DFT (r2SCAN) predicts that ordered Sr0.5Ca0.5Cl2 (Cmmm) (remark: without LO-TO splitting) has a top zone-centre optical mode of 244 1/cm.
DFT (PBEsol) gives YAgSSe (R-3m) (remark: without LO-TO splitting) a top zone-centre optical mode of 297 1/cm.
hybrid DFT (HSE06) predicts that Ga2 Zn1 Zr1 (P4/mmm) (remark: without LO-TO splitting) has a top zone-centre optical mode of 240 1/cm.
PET-OMat-S (machine-learned potential) predicts that PbCdSn2Sb4 (I-4) (+1.6% biaxial strain in the (001) plane) (remark: without LO-TO splitting) has a top zone-centre optical mode of 155 1/cm.
hybrid DFT (HSE06) gives Bi1 O4 Sc1 (C2/c) (remark: without LO-TO splitting) a top zone-centre optical mode of 677 1/cm.
r²SCAN+rVV10 gives Br3 Sn1 Tl1 (R-3) (with the lattice vectors of TlSnCl3) (remark: without LO-TO splitting) a top zone-centre optical mode of 168 1/cm.
WC predicts that Hf2 Mg1 Ti1 (P4/mmm) (remark: without LO-TO splitting) has a top zone-centre optical mode of 248 1/cm.
PBEsol+D3 gives boron tribromide (BBr3) (P6_3/m) (at 1 GPa) (remark: without LO-TO splitting) a top zone-centre optical mode of 793 1/cm.